Compound	Space group	System	Theory	Remark	Result
wurtzite AlN	P63mc	Y on Al's site next to Zn on Al's site, charge -1, atom: N with 2 Al at 1.82 Å, 1 Zn at 2.01 Å and 1 Y at 2.15 Å, 2.0 Å from the defect	r2SCAN	-	ground-state Bader charge of N -2.13 e; Δq_Bader(N) relative to the pristine bulk 0.28 e
bixbyite diindium trioxide	-	Au substitutional on In (Au_In), In site, CN = 6 (O), d_avg = 2.19 Å, M = 1 μB (q = +1), 0 μB (q = 0), metastable at q = +1	r²SCAN + one-dimensional multiphonon theory with HSE06 coupling	one charge is never the lowest (negative U); from an extrapolated curve; other routes probably dominate; such values missed their lab check badly, and real capture can be far faster	direct non-radiative multiphonon capture cross-section for electrons at 300 K, defect initially in charge state +1 1.2e-14 cm²
amorphous indium gallium zinc oxide with an atomic ratio of In:Ga:Zn = 1:1:2	-	Zn atom (bonded to 4 O; 3.52 Å from the defect) at an O vacancy holding one H (charge +1; as H on metal; the missing O was bonded to 1 Ga and 3 Zn; nearest metals Zn at 1.8 Å, Zn at 1.8 Å, Zn at 2.2 Å, Ga at 2.7 Å and Zn at 3.3 Å)	r2SCAN	such values missed their lab check; a learned potential made the glass; the sign means little, as η is near 1	QCC C_Q for Zn-67 -10.6 MHz; quadrupole asymmetry parameter η 0.95
near-interfacial O vacancy in the Al2O3/InAs(001) heterostructure (In-terminated substrate)	-	1.1 Å into the amorphous Al2O3 from interface 2, the lower cation-terminated (001) face of InAs against Al2O3, at a site bonded to 2 Al + 1 In, Fermi level at the VBM of InAs, against O2 molecules	r2SCAN	one site in one model; not checked against measurements	E_form(q = 0) 4.78 eV
polar orthorhombic (Pca21) HfO2 with Ca on 3.12% of the cation sites and Nb on 6.25% of the cation sites	-	stress-free, one quasi-random Hf29Nb2CaO64 cell, lowest unconstrained path found for polarization reversal in 32 formula units	r²SCAN+rVV10	not checked against measurements	polarisation switching barrier 56.7 meV per formula unit
amorphous gallium zinc oxide with an atomic Ga:Zn ratio of 5:1	-	H atom (neighbours Ga at 1.58 Å (which has 3 O), Ga at 2.02 Å (4 O); nearest O at 2.48 and 2.58 Å) at an O vacancy holding two H (charge +2; as one H on metal and a hydroxyl; the missing O was bonded to 3 Ga; nearest metals Ga at 1.8 Å, Ga at 2.0 Å, Ga at 2.2 Å, Ga at 3.1 Å and Zn at 3.6 Å)	LAK on r²SCAN geometries	such values missed their lab check, which had only other elements; a learned potential made the glass	electric quadrupole coupling constant C_Q of the ²H nucleus 0.087 MHz; quadrupole asymmetry parameter η 0.13
monoclinic ZrO2	P21/c	Al on Zr's site next to Cl on O's site, charge +1, spin 1/2, on the O site with 3 Zr at a mean 2.09 Å, about C1 symmetry, nucleus: O with 3 Zr at 2.06 to 2.17 Å, 2.65 Å from the atom with the most spin	DD-PBE0 on HSE06 geometries	this charge is never the stable one	¹⁷O hyperfine coupling (A_xx + A_yy + A_zz)/3 -9.18 MHz; anisotropic ¹⁷O hyperfine coupling constant b (A∥ = a + 2b) -12.1 MHz; integrated spin magnetization in the atom's Voronoi volume 0.071 electrons
boron monoarsenide (BAs)	F-43m	substitutional Zn solute on the B site at a coherent (111) twin boundary, rotation twin, q = -1	r²SCAN (VASP)	-	Bader charge on Zn at the site closest to the fault plane 0.4 e; distance from Zn on the site closest to the fault plane to its nearest As neighbor 2.267 angstrom; distance of the Zn atom from its nominal position when occupying the site nearest the fault plane 0.02 angstrom; Bader charge on Zn in the bulk-like region far from the fault 0.4 e; minimum Zn–As distance far from the fault plane 2.265 angstrom; off-site shift Δr(Zn) at a site remote from the fault 0.00 angstrom
solid Ir(C8H13O3)3 (C8H13O3 has SMILES CC([O-])=CC(=O)OC(C)(C)C)	-	molecular crystal, space group P21/c, 4 formula units per primitive cell, hypothetical packing copied from the Fe analogue	rev-vdW-DF2	this method missed its lab check on differences between like compounds; this functional's sublimation energies depend on the pseudopotentials	static energy of sublimation ΔE_sub, phonons and molecular vibrations excluded 160.7 kJ mol⁻¹; sublimation enthalpy at 298 K, estimated as the static lattice energy magnitude minus 2RT 155.7 kJ mol⁻¹; E_coh (relative to isolated molecules at the in-crystal geometry) 173.5 kJ mol⁻¹; monomer relaxation energy E(optimized) − E(crystal geometry) -12.9 kJ mol⁻¹
amorphous gallium zinc oxide with an atomic Ga:Zn ratio of 1:1	-	O atom (bonded to 1 Ga and 3 Zn; 3.00 Å from the defect) at interstitial H (charge +1; as a hydroxyl; nearest metals Ga at 2.4 Å, Zn at 2.4 Å, Ga at 2.7 Å, Ga at 2.7 Å and Zn at 2.9 Å)	r2SCAN	such values missed their lab check; a learned potential made the glass; includes a lasting rearrangement of the glass	¹⁷O quadrupole coupling C_Q (eQV_zz/h) 1.58 MHz; quadrupole asymmetry parameter η 0.62
adsorbate-free Co (0001) facet	-	C atom (in C2H6N; bonded to 3 H and N; one of 2 alike) of the adsorbed product of the step Ti(NMe2)4 → Ti(NMe2)3* + NMe2*, areal coverage of 1.19 per square nanometer	PBEsol ΔSCF on r²SCAN+rVV10 geometries	its lab check passed, but had no case like this; the product may have lower forms	C 1s core-level binding energy (CLBE, Fermi-level reference, aligned to one measured peak) 285.04 eV
amorphous Si3N4 with 4.3 NH2 and 4.3 NH per nm²	-	O atom (in a molecule with no bond to the surface; bonded to H and C; accepting an H bond from N, donating an H bond to N) of intact adsorbed acetic acid, coverage 0.86 per nm²	PBEsol ΔSCF on r²SCAN+rVV10 geometries	its lab check passed, but had no case like this; one small patch, and a learned potential made the glass; the surface is metastable, as it has a lower form	O 1s BE (vs. E_vac of the adsorbate-free surface, one-point calibration to experiment) 536.89 eV
oxygen at an interstitial site near the junction of monoclinic-phase HfO2(001) and amorphous SiO2	-	6.3 Å into the monoclinic HfO2 from interface 1, bonded to 3 Hf + 1 O at charge +2, bonded to 3 Hf at charge -2	HSE06	one site in one model; the defect moves or rebonds away from this site; its depth differs with its charge; this method missed its lab check; includes rebonding	configuration coordinate displacement ΔQ for the 0/-2 transition 16.5 amu^½ Å
LiF(100) surface	-	ligand transfer F* + SnCl2 → Cl* + SnFCl, which hands Cl to a top Li atom (originally bonded to 5 F), cell area 1.18 nm²	r²SCAN+rVV10	not checked against measurements; the product has a lower form	ΔE (separated reactants → separated products) 2.23 eV
tungsten mononitride (WN)	Pm-3m	bound O–vacancy pair, with the vacancy on the W site,, O adjacent to 3 W, host N shifted off the regular sites, incl. vacancy formation, μ_O from O2(g), μ_W from pure W	PBEsol on rescaled r²SCAN geometries	not checked against measurements	solution energy without ZPE correction 0.11 eV; energy of dissolution (r2SCAN ZPVE included) 0.15 eV
Ruddlesden-Popper phase Sr4Ti3O10	-	(001) film clamped to the lattice of SrRuO3, space group I4/mmm, the ideal Ruddlesden-Popper cell's axes a ≤ b	r²SCAN+rVV10	this method missed its lab check; functionals disagree on whether it's polar; r2SCAN+rVV10 missed a lab check of how strain shifts anatase's soft mode	proportion of the ionic dielectric response along a arising from the soft phonon 0.89; soft-mode dielectric strength normalised to the sum over all polar phonons (E ∥ b) 0.89
α-cristobalite SiO2(101) with 4.9 single silanols per nm²	-	reaction O-WCl4* + NH3 → O-WCl3(NH2)* + HCl (co-reactant's ligand exchange; following O-H* + WCl5 → O-WCl4* + HCl; the grafted W is bonded to one O and one OH of the surface), 1.63 nm² cell	r²SCAN+rVV10	-	d_W-N (new bond, final state) 1.91 angstrom
PbF2 (β polymorph), (111) surface	-	reaction Pb* + F* + C2H6(g) → Pb(C2H5)* + HF(g) at a top Pb atom (originally bonded to 7 F), cell area 1.35 nm²	rev-vdW-DF2//r²SCAN+rVV10	not checked against measurements; may include a rearrangement of the surface	reaction energy of the ligand's uptake 3.06 eV
monoclinic hafnium(IV) oxide	-	Ti substitutional on Hf next to a vacancy on the O sublattice (Ti_Hf–V_O), 4-coordinate O site, mean O–Hf bond length 2.20 Å, spin-only moments 1 μB (charge -1) and 2 μB (charge -2)	HISS	such values missed their lab check	vertical photoionisation energy for electron release from charge state -2 1.70 eV
molybdenum hemicarbide (Mo2C)	Pbcn	diffusion of interstitial F	r2SCAN	not checked against measurements	E_m along [001] (no ZPE) 0.45 eV; zero-point-corrected activation energy for migration in the [001] direction 0.44 eV
theta-aluminum(III) oxide	C2/m	Hf substitutional on Al next to a Si substitutional on Al (Hf_Al–Si_Al), most favourable atomic arrangement for each defect charge	HSE06	not checked against measurements	lowest principal elastic dipole moment at charge 0 (positive sign: defect expands the lattice) 9.1 eV; intermediate eigenvalue of the elastic dipole tensor in charge state 0 (positive for lattice expansion) 16.1 eV; largest eigenvalue of the defect force-dipole tensor at charge 0 (positive when the defect expands the lattice) 29.9 eV
elementary step cyclo[C(CH3)N(CH3)SiHN(CH3)]* → cyclo[C(CH3)N(CH3)SiN(CH3)]* + H* on NiSi(010) with mixed Ni/Si termination (lattice setting b < a < c)	-	-	optB88-vdW//rev-vdW-DF2	the same calculation in rev-vdW-DF2 missed its lab check	intrinsic activation energy of the surface step, from the adsorbed reactant 0.87 eV
gaseous BCl2(OPh)	-	name: dichloro(phenoxy)borane	G0W0@ωB97X-D3(BJ)//ωB97X-D3(BJ)	-	ionization energy of occupied level 7, counted from the highest, degenerate levels grouped 12.8 eV; ionization energy of occupied level 8, counted from the highest, degenerate levels grouped 13.0 eV; ionization energy of occupied level 9, counted from the highest, degenerate levels grouped 13.8 eV; ionization energy of occupied level 10, counted from the highest, degenerate levels grouped 14.1 eV; ionization energy of occupied level 11, counted from the highest, degenerate levels grouped 15.0 eV; ionization energy of occupied level 12, counted from the highest, degenerate levels grouped 15.5 eV
HfZrO4	Pc	Ti on Hf's site next to Y on Hf's site, polar orthorhombic phase, Hf and Zr in alternate (001) planes, charge 0, spin 1/2, about C1 symmetry, nucleus: Zr with 7 O at 2.03 to 2.25 Å, 3.18 Å from the atom with the most spin	DD-PBE0 on HSE06 geometries	hardly checked against measurements for such a metal; a lower, rearranged state exists; the isotropic part is numerically unsure by about 3 MHz; the isotropic part lacks core polarization	⁹¹Zr isotropic hyperfine coupling constant 2.69 MHz
C on O's site with added H near the interface of amorphous SiO2 on amorphous InGaZnO4 (model 2)	-	3.4 Å into the a-InGaZnO4 from interface 2	TASK	one site in one model; the glass itself may hold the carrier; the passivant doesn't stay bonded at the defect; includes a wider rearrangement of the stack; an unsure charge correction; the same calculation in HSE06 missed its lab check	(+7/-1) charge transition level above the a-InGaZnO4 VBM 1.53 eV
subsurface S migration toward the Si-terminated (111) surface of TiSi2 (C54)	-	axis order a < b < c, 1.5 S·nm⁻², most stable subsurface site within the first 2.15 Å → most stable surface site	RPBE on rescaled rev-vdW-DF2 geometries	not checked against measurements; the clean surface is partly reconstructed; a host atom moved far off its site; metastable, as a structure with a displaced host atom lies lower; the saddle leads to a state with a displaced host atom	overall activation energy (no ZPE) 0.28 eV
wurtzite gallium mononitride	-	Re substitutional on Ga (Re_Ga), charge +1, spin 1/2, about Cs symmetry, nucleus: Ga with 4 N at 1.92 to 2.00 Å, 3.1 Å from the atom with the most spin, mean of 4 alike	r²SCAN on HSE06 geometries	the isotropic part lacks core polarization; in a test radical the isotropic part was over 25% off the all-electron value	isotropic hf interaction constant a of ⁶⁹Ga 99.7 MHz; ⁶⁹Ga anisotropic hyperfine parameter b (A∥ = a + 2b) 5.75 MHz
Rh	Fm-3m	kink in the step along [011] on the (100) surface, unreconstructed, from the vicinal (29 -5 3) surface with kinks 10.7 Å apart and terraces 9.7 Å wide, mean over the Rh atoms with 7 neighbours within 3.20 Å	PBEsol	-	outward displacement from the bulk position normal to the vicinal surface -0.14 angstrom; mean bond-length relaxation (d − d_bulk)/d_bulk -2.1 %; ε_d − E_F (occupied states only) -2.33 eV
aqueous conversion of [Zr(H3SiO4)2(OH)3(H2O)]⁻ (distorted octahedral, singlet, ligand bound by 2 O, protonated at O ×6) to [Zr(H3SiO4)2(OH)3]⁻ (trigonal bipyramidal, singlet, ligand bound by 2 O, protonated at O ×6)	-	balanced by liquid water; ligand, in any protonation state: silicate	r²SCAN-D4/SMD//B3LYP-D4 with no outer waters	not checked against measurements	standard Gibbs energy change at 25 °C 4.4 kJ mol⁻¹
bare, unpassivated (100) TiN	-	Si atom (in Cl2Si; bonded to 2 Cl, and to N and Ti of the surface) of the adsorbed product of the step SiCl3* → SiCl2* + Cl* (earlier: Si2Cl6 dissociates at its bond to SiCl3; SiCl3 = trichlorosilyl), areal coverage of 0.86 per square nanometer	PBEsol ΔSCF on r²SCAN+rVV10 geometries	not checked against measurements; the program warned about the relaxation's electronic state; the product may have lower forms	work-function-corrected Si 2p3/2 BE shift (adsorbate-free surface Φ added) relative to Si bonded to 3 Cl and Si in gas-phase Si2Cl6 -5.04 eV
amorphous InGaZnO4 quenched at 270 K/ps	-	O atom (bonded to 2 In and 2 Zn; 3.61 Å from the defect) at an O vacancy with one H 4.0 Å away (charge +1; as H on metal; the missing O was bonded to 1 In and 2 Zn; the metals nearest to the vacant site are Zn at 1.8 Å, In at 2.2 Å, Zn at 2.3 Å, In at 2.8 Å and Ga at 3.1 Å)	r2SCAN	not checked against measurements; a learned potential made the glass; includes a lasting rearrangement of the glass; without the cell's charged background, about 0.2 eV higher per unit of positive charge; with the core hole its sign may differ	initial-state O 1s core-level binding energy shift relative to the O average in the defect-free film 0.12 eV; initial-state chemical shift of the O 1s XPS binding energy from the same atom's defect-free value 0.40 eV
platinum (Pt)	Fm-3m	He at an interstitial site (He_i), most stable position, He coordination: 2 Pt	r2SCAN	run without spin, though r2SCAN would give the crystal moments	shortest helium-platinum distance 1.80 angstrom; distance from He to the nearest ideal Pt lattice site 1.40 angstrom